Task: estimate the DFT-PBEsol result for Mg3P (Pm-3m, no. 221).
Answer: bulk modulus B_0 53 GPa

Task: estimate the r2SCAN+rVV10 result for ZnGe2HfO5 (P3m1, no. 156).
Answer: bulk modulus B_0 55 GPa